Computed values

At the DFT (r2SCAN) level, a V_N–H complex near the Si3N4/polar GaN interface (3.9 Å from the Si3N4/Ga-face GaN(0001) interface (interface 1), on the GaN side) (remark: one site in one model; not checked against measurements) shows a binding energy (positive if bound) relative to interstitial H 4.9 Å into the GaN (Fermi level at the CBM of GaN) of 1.71 eV.